Task: estimate the DFT (PBEsol) result for Mn3NiF8 (P2/m).
Answer: lattice parameter along the a axis 4.811 Å, lattice parameter b 3.222 Å and cell parameter along the c axis 9.644 Å